monoclinic hafnium dioxide, Nb substituting for Hf neighboring N substituting for O by PBE0 (remark: the host may rearrange around N_O–Nb_Hf(+4); the host may rearrange around N_O(+3)) → E_b for N_O (q = +3) + Nb_Hf (q = +1) → (N_O–Nb_Hf) (q = +4) (energy cost of separating the pair) -0.38 eV